Calculated properties

HSE06//r²SCAN+rVV10 run on Br-adsorbed Si(100) (θ = 3.4 Br/nm², clean starting surface: p(2×2), buckled dimers), reaction HBr(g) → Br(surface) + 1/2 H2(g), A = 1.18 nm² per surface cell (remark: r2SCAN+rVV10 missed its lab check on metals) finished: coverage-averaged reaction energy, 0 → this coverage = -1.75 eV
rev-vdW-DF2 run on chlorine ad-atom on a free-standing single sheet of hexagonal BN (remark: not checked against measurements) finished: E_form (neutral, from Cl2 gas) = 0.68 eV